[LAK ΔSCF on r2SCAN geometries] amorphous Ga-Zn oxide (Ga:Zn = 2:1), Zn atom (with a share of the trapped electrons; neighbours O at 1.98, 2.05 and 2.15 Å; nearest metal Zn at 2.45 Å; 4.13 Å from the defect) at interstitial H (charge -1; as a hydroxyl; nearest metals Zn at 2.3 Å, Ga at 2.4 Å, Ga at 2.5 Å, Zn at 2.6 Å and Ga at 3.3 Å) (remark: not checked against measurements; a learned potential made the glass; it may ionize in a larger cell; metals trap two of the electrons; without the cell's charged background, about 0.2 eV higher per unit of positive charge): core-level Zn 2p binding-energy shift (relative to its element's mean in the defect-free film) = -0.46 eV
[LAK ΔSCF on r2SCAN geometries] Ga-Zn-O in the amorphous phase (Ga:Zn at. ratio 1:2), Zn atom (neighbours O at 1.92, 2.06 and 2.28 Å; H at 1.55 Å; nearest metal Zn at 3.26 Å; 1.55 Å from the defect) at interstitial H (charge -1; as H on metal; nearest metals Zn at 1.6 Å, Ga at 2.9 Å, Zn at 3.0 Å, Zn at 3.2 Å and Ga at 3.4 Å) (remark: not checked against measurements; a learned potential made the glass; usually not the lowest form at this charge; without the cell's charged background, about 0.2 eV higher per unit of positive charge): core-level Zn 2p binding-energy shift (relative to its element's mean in the defect-free film) = -0.32 eV
[HSE06 ΔSCF on r2SCAN geometries] underdense amorphous InGaZnO4 of density 5.24 g/cm³, nearest metal to an H on metal at an O vacancy holding two H (charge 0) (remark: not checked against measurements; a learned potential made the glass; most sites include a lasting rearrangement of the glass): core-level Zn 2p binding-energy shift (relative to its element's mean in the defect-free film, mean over 6 sites where that is Zn) = 0.01 eV, core-level Zn 2p binding-energy shift (relative to its element's mean in the defect-free film, lowest of 6 sites where that is Zn) = -0.38 eV, core-level Zn 2p binding-energy shift (relative to its element's mean in the defect-free film, highest of 6 sites where that is Zn) = 0.65 eV, scatter (1σ) of the core-level Zn 2p binding-energy shift (over 6 sites where that is Zn) = 0.35 eV
[r2SCAN ΔSCF] In-Zn-O in the amorphous phase (In:Zn at. ratio 1:5), Zn atom (neighbours O at 1.93, 1.98, 2.02 and 2.40 Å; nearest metal Zn at 2.98 Å; 2.41 Å from the defect) at interstitial H (charge +1; as a hydroxyl; nearest metals Zn at 2.3 Å, Zn at 2.4 Å, Zn at 2.5 Å, Zn at 2.6 Å and Zn at 3.1 Å) (remark: not checked against measurements; a learned potential made the glass; without the cell's charged background, about 0.2 eV higher per unit of positive charge): core-level Zn 2p binding-energy shift (relative to its element's mean in the defect-free film) = 0.78 eV
[HSE06 ΔSCF] amorphous Al2O3 film on amorphous InGaZn4O7, Zn atom (bonded to 3 O at 2.03 to 2.10 Å and 1 C at 2.05 Å; bonded to the added C; 1.1 Å into the amorphous InGaZn4O7 from the interface) at C on O's site with added H (charge -1; 1.6 Å into the amorphous InGaZn4O7 from the interface) in a stack (remark: atoms' shifts narrowly missed their lab check; one small model of the interface): core-level Zn 2p binding-energy shift (relative to the same atom without the defect) = -0.62 eV
[r2SCAN ΔSCF] amorphous Ga-Zn oxide (Ga:Zn = 1:1), Zn atom (with a share of the trapped electrons; neighbours O at 1.93, 2.13 and 2.21 Å; nearest metal Ga at 2.39 Å; 1.84 Å from the defect) at an O vacancy (charge 0; the missing O was bonded to 2 Ga and 1 Zn; nearest metals Ga at 1.4 Å, Zn at 1.8 Å, Ga at 2.0 Å, Zn at 3.1 Å and Zn at 3.2 Å) (remark: not checked against measurements; a learned potential made the glass): core-level Zn 2p binding-energy shift (relative to its element's mean in the defect-free film) = 0.06 eV
[r2SCAN ΔSCF] Ga-Zn-O in the amorphous phase (Ga:Zn at. ratio 1:5), Zn atom (neighbours O at 1.95, 2.05, 2.12 and 2.42 Å; H at 1.74 Å; nearest metal Ga at 2.96 Å; 1.74 Å from the defect) at an O vacancy with one H 2.3 Å away (charge -1; as H on metal; the missing O was bonded to 2 Ga and 1 Zn; the metals nearest to the vacant site are Ga at 1.6 Å, Ga at 1.8 Å, Zn at 2.5 Å, Zn at 2.9 Å and Zn at 3.3 Å) (remark: not checked against measurements; a learned potential made the glass; metals trap two of the electrons, and in HSE06 such forms are almost never as stable as charge +1; without the cell's charged background, about 0.2 eV higher per unit of positive charge): core-level Zn 2p binding-energy shift (relative to its element's mean in the defect-free film) = 0.00 eV
[HSE06 ΔSCF on r2SCAN geometries] a-In–Ga–Zn–O with cation ratio In:Ga:Zn = 4:1:1, Zn atom (neighbours O at 1.94, 1.96 and 2.22 Å; H at 1.60 Å; nearest metal In at 2.79 Å; 1.6 Å from the defect) at an O vacancy with one H 2.9 Å away (charge -1; as H on metal; the missing O was bonded to 3 In and 1 Zn; the metals nearest to the vacant site are In at 1.9 Å, In at 2.1 Å, Zn at 2.2 Å, In at 2.2 Å and In at 3.6 Å) (remark: not checked against measurements; a learned potential made the glass; it may ionize in a larger cell; metals trap two of the electrons, and in HSE06 such forms are almost never as stable as charge +1; without the cell's charged background, about 0.2 eV higher per unit of positive charge): core-level Zn 2p binding-energy shift (relative to its element's mean in the defect-free film) = -0.03 eV